First-principles data

compound, system, theory, remark, calculated change in the band gap on doping (between the host-like band edges) [eV]
R3m InGaZnO4 with Si substituted for 6.25% of the In atoms (7.7×10²⁰ cm⁻³), "crystal with Ga and Zn in separate layers, periodic array of neutral dopants, at the undoped r2SCAN lattice, no spin-orbit coupling", DFT-r2SCAN, the same calculation in HSE06 missed its lab check, -0.079